Calculated properties

Compound; Symmetry; System; Theory; Average DOS within approximately ±0.4 eV of the Fermi level [states/eV per atom]
Sc4C2STe; Amm2; -; HSE06; 0.150
Y3Ag2Al7; C2/m; Ni incorporated on the Al sublattice (6-fold site), 1/21 substitution; PBEsol; 0.453